Computed values

Mo(NH2)Cp2 adsorbed on Mo/N-terminated β-Mo2N(001) was studied in r²SCAN+rVV10//rev-vdW-DF2 (remark: the same calculation in rev-vdW-DF2 missed its lab check), where its reaction energy to form it from solid molybdenum and gaseous CH4, NH3 and H2 equals 9.24 eV.
EtCp adsorbed on Co(0001) was studied in rev-vdW-DF2 (remark: this method missed its lab check), where its formation energy w.r.t. CH4(g) + H2(g) equals 5.29 eV.
SiCl2N(C(CH3)(NCH(CH3)2))(CH(CH3)2) adsorbed on Ni-terminated δ-Ni2Si(100) (axes b < a < c) was studied in RPBE//rev-vdW-DF2 (remark: the same calculation in rev-vdW-DF2 missed its lab check), where its E_f vs. CH4(g), NH3(g), SiH4(g), HCl(g) and H2(g) equals 6.61 eV.
CH2N adsorbed on Al-terminated Al3Ti(110) was studied in r²SCAN+rVV10//rev-vdW-DF2 (remark: the same calculation in rev-vdW-DF2 missed its lab check), where its energy of formation from CH4(g), NH3(g) and H2(g) equals 0.75 eV.
Within DFT-HSE06, fluorine interstitial (F_i) in amorphous In-Ga oxide with In:Ga = 3:1 (at a site where it rests at charge -1 as a fluoride ion, with F bonded to In at 2.25 Å, In at 2.36 Å, In at 2.37 Å, Fermi level at the conduction band minimum, against ½F2) (remark: a learned potential made the glass; not checked against measurements; one site in one model) is found to have an E_form, charge state -1 of -2.72 eV.
cyclo[C(CH3)CH2CH2CHCH]* on Ir(211) was studied in r²SCAN+rVV10//rev-vdW-DF2 (remark: the same calculation in rev-vdW-DF2 missed its lab check), where its formation energy w.r.t. CH4(g) + H2(g) equals 3.50 eV.
Within DD-PBE0, F on O's site in amorphous Ga-Zn oxide (Ga:Zn = 1:1) (at an O site originally bonded to Ga at 1.80 Å, Zn at 1.85 Å, Zn at 1.96 Å, Fermi level at the conduction band minimum, against ½F2 and ½O2) (remark: a learned potential made the glass; not checked against measurements; one site in one model; the ion has left its site, so it's more like an interstitial near a neutral vacancy) is found to have an E_form, charge state -1 of -0.41 eV.
Within optB88-vdW//rev-vdW-DF2, W(C2H5)/W(110) (remark: the same calculation in rev-vdW-DF2 missed its lab check) is found to have a formation energy relative to W(s), CH4(g) and H2(g) of 1.94 eV.
Within r²SCAN+rVV10//rev-vdW-DF2, CNH2 adsorbed on the Hf/N termination of HfN(100) (remark: the same calculation in rev-vdW-DF2 missed its lab check; the program warned about an electronic state) is found to have an energy of formation from CH4(g), NH3(g) and H2(g) of 2.40 eV.
cyclo[CH2CH2CH2CH2CH] adsorbed on the Si-terminated (011) surface of MnP-type RhSi (b < a < c) was studied in RPBE//rev-vdW-DF2 (remark: the same calculation in rev-vdW-DF2 missed its lab check), where its formation energy w.r.t. CH4(g) + H2(g) equals 4.50 eV.
Within DD-PBE0, the V_O+H complex in a-InGaO with In:Ga = 1:1 (mean over sites, Fermi level at the conduction band minimum, against ½O2 and ½H2) (remark: a learned potential made the glass; not checked against measurements; some of its traps are shallow in r2SCAN, and may ionise in a larger cell) is found to have an E_form, charge state -1 of 4.41 eV.
NH2NH* on NH-precovered Ru(0001), 5.9 NH nm⁻² (1.02 nm² cell) was studied in rev-vdW-DF2 (remark: this method missed its lab check on clean surfaces), where its formation energy w.r.t. NH3(g) + H2(g) equals 0.58 eV and its change in adsorption energy relative to the clean surface (positive = weaker binding) equals 0.54 eV.